Calculated properties

When the InGaBAs<sub>3</sub>(11-20) surface (P3m1, no. 156) (5.9-Å-thick slab) is calculated with DFT (PBE), the ionization potential is 4.81 eV.

We ran r²SCANh on the ordered TiPtGe<sub>0.5</sub>Si<sub>0.5</sub>(11-20) surface (R3m, no. 160) (10.4-Å-thick slab) and found that its ionization potential is 4.47 eV.

When the ordered Mg<sub>0.5</sub>Hg<sub>0.25</sub>Zn<sub>0.25</sub>Te(11-20) surface (R3m, no. 160) (4.6-Å-thick slab) is calculated with RPBE, the ionization potential is 5.50 eV.

When the Ca<sub>4</sub>P<sub>2</sub>O(100) surface (I4/mmm, no. 139) (9.0-Å-thick slab) is calculated with PBEsol0, the ionization potential is 3.63 eV.

We ran rSCAN on the Sc<sub>3</sub>C<sub>2</sub>F(11-20) surface (P-3m1, no. 164) (5.0-Å-thick slab) and found that its ionization potential is 3.58 eV.

We ran PBE+D3(BJ) on a sheet of Hf3Se5Te (R3) (2 layers) (remark: doubtful) and found that its ionization potential is 5.15 eV.

We ran PBE+D3(BJ) on the ordered Sn<sub>0.5</sub>Si<sub>0.5</sub>O<sub>2</sub>(100) surface (P-42<sub>1</sub>m, no. 113) (9.1-Å-thick slab) and found that its ionization potential is 7.38 eV.

We ran DFT-LDA on a sheet of monoclinic InSe (C2/m) (2 layers) and found that its ionization potential is 5.63 eV.

We ran DFT (PBE) on the ordered Mg<sub>0.6</sub>Zn<sub>0.4</sub>O(100) surface (C2/m, no. 12) (8.6-Å-thick slab) and found that its ionization potential is 3.81 eV.

We ran DFT (r2SCAN) on the ordered Sn<sub>0.25</sub>Si<sub>0.75</sub>(010) surface (Fmm2, no. 42) (9.6 Å layer with hydrogen surface passivation) and found that its ionization potential is 4.64 eV.

When a two-dimensional crystal of MoSSe (Cm, no. 8) (layer count 1) is calculated with HSE06@PBE (remark: doubtful), the ionization potential is 5.53 eV.

We ran PBE0@PBE on a two-dimensional crystal of WSSe (P-3m1, no. 164) (thickness of 5 layers) (remark: doubtful) and found that its ionization potential is 4.98 eV.